Simulation summary

Crystal  Case  Functional  Remark  Result
bare (111)-oriented copper surface  Br atom (bonded to 3 Cu of the surface; one of 2 alike) of reacted Br2 (split into 2 × Br (on Cu)), coverage 1.14 per nm²  r2SCAN ΔSCF on r2SCAN+rVV10 geometries  not checked against measurements; other products may be lower  shift in the bromine 3d5/2 binding energy with respect to bromine bonded to bromine in gaseous Br$_2$, once the adsorbate-free surface's work function is added -3.91 eV; Br 3d5/2 BE shift due to initial-state effects (reference: Br attached to one Br in an isolated Br$_2$ molecule, after addition of the work function of the surface without adsorbate) -0.64 eV; core-hole relaxation part of the work-function-corrected ΔE$_B$(Br 3d5/2) w.r.t. Br bound to a neighbouring Br in gas-phase Br$_2$ (adsorbate-free surface's φ added) -3.27 eV
gaseous MnH2  name: manganese dihydride  B2GP-PLYP-D3(BJ)//ωB97X-D3(BJ)  not checked against measurements  vertical ionization energy 9.69 eV; adiabatic ionization energy (rearranged cation) 8.26 eV
the reaction CH3CHCH* → CH3CCH* + H* on Sc/Si-terminated ScSi(010) (axes c < a < b)  -  r2SCAN+rVV10//rev-vdW-DF2  the same calculation in rev-vdW-DF2 missed its lab check; the program warned about an electronic state  intrinsic activation energy of the surface step, from the adsorbed reactant 1.30 eV
slab model of the antipolar orthorhombic Pbca Hf$_{0.5}$Zr$_{0.5}$O$_2$ (100) surface (free-standing, 6 cation layers)  indexed on a 10.0 × 5.2 × 5.1 Å cell, Hf and Zr in alternate planes, bare  one-shot HSE06 on r2SCAN+rVV10 orbitals and geometries  not checked against measurements; the k-mesh can miss a band edge  mean IE of the two faces 8.15 eV; E$_{vac}$ − E$_{CBM}$ averaged over both faces 2.79 eV; calculated band gap (counting any surface states) 5.35 eV